First-principles data

When HCl adsorbed on the Si-terminated TiSi(210) surface (b < c < a) is calculated with RPBE//rev-vdW-DF2 (remark: the same calculation in rev-vdW-DF2 missed its lab check), the surface binding energy of the adsorbate, E_b (negative if bound) is -0.07 eV. When Ru(dmbd)(CO)3 adsorbed on Ru(0001) precovered with 7.5 H per nm² (1.59 nm² cell, dmbd: 2,3-dimethylbutadiene) is calculated with rev-vdW-DF2 (remark: this method missed its lab check on clean surfaces; a ligand is bound by another atom than usual), the surface binding energy of the adsorbate, E_b (negative if bound) is -3.50 eV. When CH3CH2CHCH2 adsorbed on Rh(211) is calculated with RPBE//rev-vdW-DF2 (remark: the same calculation in rev-vdW-DF2 missed its lab check), the surface binding energy of the adsorbate, E_b (negative if bound) is -0.69 eV and the ΔE_f [CH₄(g)/H₂(g) reference] is 3.14 eV. We ran rev-vdW-DF2//r²SCAN+rVV10 on NH₃ on amorphous SiO₂ with 4.1 Si-CH₃ groups/nm² (undissociated, 0.69 molecules/nm²) (remark: not checked against measurements; one small patch, and a learned potential made the glass) and found that its adsorption energy, negative when adsorption is favourable is -0.36 eV. We ran RPBE-D3//r²SCAN+rVV10 on Co(acac)3 adsorbed on hydroxylated α-Al2O3(0001), with 15.3 bridging OH per nm² (coverage 0.73 per nm², intact) (remark: not checked against measurements) and found that its adsorption energy, negative when adsorption is favourable is -0.98 eV. When BF₃ adsorbed on hydroxylated monoclinic ZrO₂(1̄11) with 4.5 × 10¹⁴ bridging OH per cm² (undissociated, 0.75 molecules/nm²) is calculated with rev-vdW-DF2//r²SCAN+rVV10 (remark: not checked against measurements; a bond of the surface opens), the adsorption energy, negative when adsorption is favourable is -1.90 eV. We ran RPBE-D3//r²SCAN+rVV10 on NH₃/Ge(100)-p(2×2), clean surface with buckled dimers (undissociated, 0.78 molecules/nm²) (remark: the same calculation in r2SCAN+rVV10 missed its lab check) and found that its adsorption energy, negative when adsorption is favourable is -0.88 eV. When CoCp(CO)2 adsorbed on hydroxylated monoclinic HfO2(-111), with 2.3 terminal OH and 2.3 bridging OH per nm² (undissociated, 0.76 molecules/nm²) is calculated with RPBE-D3//r²SCAN+rVV10 (remark: not checked against measurements; a bond of the surface opens), the adsorption energy, negative when adsorption is favourable is -0.27 eV. When Cl₂ on the Si(100)-(2×1):Cl surface, one Cl on every dimer atom (undissociated, 0.85 molecules/nm²) is calculated with r²SCAN+rVV10 (remark: not checked against measurements; at best metastable, as a reacted form is lower in r2SCAN+rVV10), the adsorption energy, negative when adsorption is favourable is -0.18 eV. We ran RPA+rSE@PBEsol//r²SCAN+rVV10 on H2O adsorbed on hydroxylated wurtzite ZnO(0001), with 5.6 bridging OH per nm² (coverage 0.92 per nm², intact) (remark: not checked against measurements; the slab has an unscreened polarization field; a bond of the surface opens) and found that its adsorption energy, negative when adsorption is favourable is -1.02 eV. When SiH2Cl2 adsorbed on Si-terminated NbSi2(10-12) precovered with 5.2 I per nm² (1.53 nm² cell) is calculated with optB88-vdW//rev-vdW-DF2 (remark: the same calculation in rev-vdW-DF2 missed its lab check on clean surfaces; the surface itself rearranges), the surface binding energy of the adsorbate, E_b (negative if bound) is -0.63 eV. We ran RPBE-D3//r²SCAN+rVV10 on atomic N adsorbed on a free sheet of graphene (adsorbate density 0.77 nm^-2) (remark: not checked against measurements) and found that its adsorption energy, negative when adsorption is favourable is -0.60 eV and its adsorption energy with respect to 1/2 N₂(g) is 4.46 eV. When AlCl₃* on Mo(110) is calculated with RPBE//rev-vdW-DF2 (remark: the same calculation in rev-vdW-DF2 missed its lab check; some starts fell apart, so it may be short-lived), the surface binding energy of the adsorbate, E_b (negative if bound) is -1.31 eV and the formation energy, ΔE_form, using solid Al, HCl gas and H₂ gas as references is -4.20 eV. When MoOCl₄ adsorbed on (112)-oriented, Si-terminated tetragonal MoSi₂ after prior adsorption of 7.3 H atoms/nm² (supercell area of 1.24 nm²) is calculated with r²SCAN+rVV10//rev-vdW-DF2 (remark: the same calculation in rev-vdW-DF2 missed its lab check on clean surfaces; the layer rearranges into a higher form than its reference, and a lower one may exist), the surface binding energy of the adsorbate, E_b (negative if bound) is -2.56 eV. We ran RPBE-D3//r²SCAN+rVV10 on hexafluoroacetylacetone (enol) adsorbed on amorphous InGaZnO4 with 6.9 OH per nm² (undissociated, 0.86 molecules/nm²) (remark: not checked against measurements; one small patch, and a learned potential made the glass; the surface is metastable, as it has a lower form; at best metastable, as a reacted form is lower in r2SCAN+rVV10; a bond of the surface opens) and found that its adsorption energy, negative when adsorption is favourable is -0.82 eV. We ran rev-vdW-DF2//r²SCAN+rVV10 on Zr(NEtMe)4 adsorbed on β-Si3N4(0001) with 6.0 NH2 and 6.0 NH per nm² (coverage 0.67 per nm², intact) (remark: not checked against measurements) and found that its adsorption energy, negative when adsorption is favourable is -0.80 eV.